When an In atom (bonded to 6 O; 3.78 Å from the defect) at two interstitial H from a split H2 (charge 0; as one H on metal and a hydroxyl; the metals nearest to either H are Zn at 1.6 Å, Zn at 1.9 Å, Ga at 2.3 Å, Zn at 2.5 Å and In at 2.7 Å) in In-Ga-Zn oxide (amorphous, 3:1:2 metal atomic ratio) is calculated with r2SCAN (remark: such values missed their lab check, which had only other elements; a learned potential made the glass; includes a lasting rearrangement of the glass), the ¹¹⁵In nuclear quadrupole coupling constant (C_Q) is -125 MHz and the quadrupolar asymmetry is 0.74.
We ran r2SCAN on an In atom (bonded to 5 O at 2.08 to 2.19 Å) in amorphous InGaO_x (In/Ga = 3/1) (non-defective cell, melt-quench realization 5) (remark: such values missed their lab check, which had only other elements; a learned potential made the glass) and found that its ¹¹⁵In nuclear quadrupole coupling constant (C_Q) is 214 MHz and its quadrupolar asymmetry is 0.60.
We ran LAK on r2SCAN geometries on an In atom (neighbours O at 2.05, 2.11, 2.11, 2.22 and 2.26 Å; nearest metal Ga at 2.91 Å; 2.28 Å from the defect) at an O vacancy (charge +2; the missing O was bonded to 1 In and 2 Ga; nearest metals In at 2.3 Å, Ga at 2.3 Å, Ga at 2.4 Å, In at 2.9 Å and In at 3.4 Å) in In-Ga-Zn oxide (amorphous, 3:2:1 metal atomic ratio) (remark: such values missed their lab check, which had only other elements; a learned potential made the glass; includes a lasting rearrangement of the glass; the sign means little, as η is near 1) and found that its ¹¹⁵In nuclear quadrupole coupling constant (C_Q) is -256 MHz and its quadrupolar asymmetry is 0.97.
When an In atom (bonded to 5 O at 2.05 to 2.19 Å) (the lower in coupling of 2 such) in In-Ga-Zn oxide (amorphous, 4:1:1 metal atomic ratio) (non-defective cell, melt-quench realization 5) is calculated with HSE06 on r2SCAN geometries (remark: such values missed their lab check, which had only other elements; a learned potential made the glass; the sign means little, as η is near 1), the ¹¹⁵In nuclear quadrupole coupling constant (C_Q) is -182 MHz.
When an In atom (bonded to 5 O; to 4 O without the defect; 3.30 Å from the defect) at an O vacancy (charge +2; the missing O was bonded to 2 In and 2 Zn; nearest metals Zn at 2.4 Å, In at 2.6 Å, Zn at 2.6 Å, In at 2.7 Å and In at 3.3 Å) in In-Ga-Zn oxide (amorphous, 5:1:3 metal atomic ratio) is calculated with HSE06 on r2SCAN geometries (remark: such values missed their lab check, which had only other elements; a learned potential made the glass; includes a lasting rearrangement of the glass), the ¹¹⁵In nuclear quadrupole coupling constant (C_Q) is 213 MHz.
We ran HSE06 on r2SCAN geometries on an In atom (bonded to 5 O at 2.09 to 2.21 Å) in am-In2O3 (non-defective cell, melt-quench realization 7) (remark: such values missed their lab check, which had only other elements; a learned potential made the glass) and found that its ¹¹⁵In nuclear quadrupole coupling constant (C_Q) is 202 MHz.
We ran HSE06 on r2SCAN geometries on an In atom (bonded to 6 O at 2.03 to 2.52 Å) in In-Ga-Zn oxide (amorphous, 5:1:6 metal atomic ratio) (non-defective cell, melt-quench realization 7) (remark: such values missed their lab check, which had only other elements; a learned potential made the glass) and found that its ¹¹⁵In nuclear quadrupole coupling constant (C_Q) is 231 MHz.
When an In atom (bonded to 4 O; 2.49 Å from the defect) at an O vacancy holding one H (charge +1; as H on metal; the missing O was bonded to 3 In and 1 Zn; nearest metals In at 2.1 Å, Zn at 2.4 Å, In at 2.6 Å, In at 2.7 Å and In at 3.0 Å) in amorphous InZnO_x (In/Zn = 2/1) is calculated with r2SCAN (remark: such values missed their lab check, which had only other elements; a learned potential made the glass; includes a lasting rearrangement of the glass), the ¹¹⁵In nuclear quadrupole coupling constant (C_Q) is -328 MHz and the quadrupolar asymmetry is 0.69.
When an In atom (bonded to 6 O at 2.08 to 2.41 Å) in amorphous InGaO_x (In/Ga = 2/1) (non-defective cell, melt-quench realization 8) is calculated with HSE06 on r2SCAN geometries (remark: such values missed their lab check, which had only other elements; a learned potential made the glass), the ¹¹⁵In nuclear quadrupole coupling constant (C_Q) is 325 MHz.
When an In atom (bonded to 4 O at 2.06 to 2.11 Å) in amorphous InZnO_x (In/Zn = 1/1) (non-defective cell, melt-quench realization 6) is calculated with HSE06 on r2SCAN geometries (remark: such values missed their lab check, which had only other elements; a learned potential made the glass), the ¹¹⁵In nuclear quadrupole coupling constant (C_Q) is 372 MHz.
When an In atom (bonded to 5 O; 3.60 Å from the defect) at interstitial H (charge -1; as H on metal; nearest metals Zn at 1.6 Å, In at 1.8 Å, Zn at 2.3 Å, Zn at 3.3 Å and In at 3.4 Å) in amorphous In-Zn oxide (In:Zn = 1:2) is calculated with r2SCAN (remark: such values missed their lab check, which had only other elements; a learned potential made the glass; usually not the lowest form at this charge; the sign means little, as η is near 1), the ¹¹⁵In nuclear quadrupole coupling constant (C_Q) is -141 MHz and the quadrupolar asymmetry is 0.98.
When an In atom (bonded to 6 O at 2.07 to 2.38 Å) in In-Ga-Zn oxide (amorphous, 1:2:1 metal atomic ratio) (non-defective cell, melt-quench realization 5) is calculated with HSE06 on r2SCAN geometries (remark: such values missed their lab check, which had only other elements; a learned potential made the glass), the ¹¹⁵In nuclear quadrupole coupling constant (C_Q) is 268 MHz.
When an In atom (bonded to 5 O; 2.77 Å from the defect) at an O vacancy with one H 4.0 Å away (charge +1; as H on metal; the missing O was bonded to 1 In and 2 Zn; the metals nearest to the vacant site are Zn at 1.8 Å, In at 2.2 Å, Zn at 2.3 Å, In at 2.8 Å and Ga at 3.1 Å) in amorphous InGaZnO4 generated with a cooling rate of 270 K/ps is calculated with HSE06 on r2SCAN geometries (remark: such values missed their lab check, which had only other elements; a learned potential made the glass; includes a lasting rearrangement of the glass), the ¹¹⁵In nuclear quadrupole coupling constant (C_Q) is 258 MHz.
We ran r2SCAN on an In atom (bonded to 5 O at 2.03 to 2.24 Å) in In-Ga-Zn oxide (amorphous, 2:3:1 metal atomic ratio) (non-defective cell, melt-quench realization 4) (remark: such values missed their lab check, which had only other elements; a learned potential made the glass; the sign means little, as η is near 1) and found that its ¹¹⁵In nuclear quadrupole coupling constant (C_Q) is -310 MHz and its quadrupolar asymmetry is 0.93.
We ran r2SCAN on an In atom (bonded to 6 O; 2.68 Å from the defect) at an O vacancy holding two H (charge +2; as one H on metal and a hydroxyl; the missing O was bonded to 1 In, 2 Ga and 1 Zn; nearest metals Ga at 1.7 Å, Zn at 2.0 Å, In at 2.2 Å, Ga at 2.9 Å and In at 3.8 Å) in In-Ga-Zn oxide (amorphous, 2:1:1 metal atomic ratio) (remark: such values missed their lab check, which had only other elements; a learned potential made the glass) and found that its ¹¹⁵In nuclear quadrupole coupling constant (C_Q) is -197 MHz and its quadrupolar asymmetry is 0.62.
We ran LAK on r2SCAN geometries on an In atom (bonded to 5 O; 3.05 Å from the defect) at an O vacancy holding one H (charge -1; as H on metal; the missing O was bonded to 1 In, 1 Ga and 2 Zn; nearest metals Zn at 1.6 Å, Ga at 1.7 Å, Zn at 2.0 Å, In at 2.6 Å and Zn at 3.2 Å) in In-Ga-Zn oxide (amorphous, 4:2:3 metal atomic ratio) (remark: such values missed their lab check, which had only other elements; a learned potential made the glass; it may ionize in a larger cell; metals trap two of the electrons, and in HSE06 such forms are almost never as stable as charge +1) and found that its ¹¹⁵In nuclear quadrupole coupling constant (C_Q) is 200 MHz.